[DFT-r2SCAN] Cd5S4Se in Cm: mean electron effective mass = 0.14 m_e